## amorphous In-Ga-O with In:Ga = 1:5, In atom (neighbours O at 2.12, 2.14, 2.14, 2.16, 2.22 and 2.43 Å; nearest metal Ga at 3.09 Å; 3.91 Å from the defect) at interstitial H (charge +1; as a hydroxyl; nearest metals Ga at 2.5 Å, Ga at 2.6 Å, In at 2.8 Å, Ga at 2.8 Å and Ga at 2.8 Å)
HSE06 on r²SCAN geometries results
remark: such values missed their lab check, which had only other elements; a learned potential made the glass; includes a lasting rearrangement of the glass
¹¹⁵In quadrupolar coupling constant C_Q: 296 MHz
η (EFG): 0.02

## single N atom inserted into amorphous Ru<sub>37</sub>Ta<sub>37</sub>N<sub>26</sub>, in one cell, at the most stable site, with nearby atoms Ta 1.97, Ta 2.02, Ta 2.04, Ru 2.24, Ru 2.27 Å away, without zero-point energy
DFT-r2SCAN results
remark: not checked against measurements; a learned potential made the glass
E<sub>sol</sub> (most stable site, per atom, vs. N<sub>2</sub> gas): -1.05 eV

## MoP (space group P-6m2), Zn migration by the vacancy mechanism, on P's site, paired with a vacancy of P
DFT-r2SCAN results
Bader charge on Zn in the most stable configuration: -0.16 e
magnetic moment of Zn in the lowest-energy state: 0 Bohr magnetons
ΔV<sub>rel</sub> (ground state): -3.4 Å3
d<sub>min</sub>(Zn-Mo) in the lowest-energy configuration: 2.54 Å
d<sub>min</sub>(Zn-P) in the lowest-energy configuration: 3.12 Å

## copper (Cu) (space group Fm-3m), solute element Ge at the (111)-oriented free surface, Ge adatom at an hcp hollow site on the terrace, unreconstructed vicinal (557) surface, A-type steps, terrace width 12.4 Å, one Ge per 7.6 Å of step length
DFT-PBEsol results
vertical distance above the unrelaxed terrace plane: 1.79 Å
minimum Ge-Cu distance: 2.36 Å

## AlN with dual cation substitution by Zn (12.5%) and W (4.17%) in the layered-hexagonal (h-BN-type) phase, layers held planar, no applied stress, one SQS realization with cell contents Al<sub>40</sub>Zn<sub>6</sub>W<sub>2</sub>N<sub>48</sub>
DFT (LDA) results
remark: not checked against measurements
a lattice parameter: 3.296 Å
lattice constant c: 4.206 Å

## atomic N on the Ru(10-15) stepped surface, nitrogen overlayer of 4.9 atoms/nm² (5 per cell), most loosely bound atom at its most stable binding site, others left adsorbed
rev-vdW-DF2 results
N z-coordinate relative to the top atoms of the clean slab (positive towards vacuum): 0.54 Å
r(N–nearest Ru): 1.91 Å
d(N–N) to the nearest other atom of the adlayer: 4.63 Å
Bader net atomic charge Q(N): -0.82 e

## O vacancy with 2 added F atoms near the amorphous La<sub>2</sub>O<sub>3</sub>/amorphous HfO<sub>2</sub> interface, 0.5 Å into the a-HfO<sub>2</sub> from interface 1
DFT-r2SCAN results
remark: one site in one model; includes a wider rearrangement of the stack; not checked against measurements
energy gained by binding 2 separate interstitial F atoms from 5.8 Å into a-HfO<sub>2</sub> (positive if bound), E<sub>F</sub> at the bottom of the a-La<sub>2</sub>O<sub>3</sub> conduction band: 1.73 eV

## non-crystalline Si<sub>4</sub>O<sub>5</sub>N<sub>2</sub>, reaction Si-O + HCl → Si-Cl + H-O of one molecule with one Si-O bond, scissile bond of 1.63 Å chosen to give a low-energy transition structure, attacked Si center bearing 3 O and 1 N, departing O 2-fold coordinated by Si with a bond angle of 131°
r²SCAN+rVV10 results
remark: a learned potential made the glass; rough, as the saddle's unstable mode wasn't resolved; the attacked bond doesn't fully break
ZPE correction to the barrier measured from the separated reactants (free gas and empty glass): 0.08 eV